First-principles data

gaseous IrF6 by ωB97X-D3(BJ) -> dipole moment μ 0.00 D
gaseous Sc(SiBrCl2)Br2 by ωB97X-D3(BJ) -> dipole moment μ 1.51 D
gaseous IrCp(PH3), name: (cyclopentadienyl)(phosphine)iridium by ωB97M-V without VV10//ωB97X-D3(BJ) -> μ 1.40 D
gaseous BF3(NH3) by PBE0-D3(BJ) -> electric dipole moment 6.10 D, HOMO level -10.26 eV, computed HOMO–LUMO gap 9.30 eV, zero-point energy (ZPE) 138.2 kJ/mol, standard entropy S° at 298 K 301 J/(mol K), harmonic vibrational frequency of the most intense IR band 1256 1/cm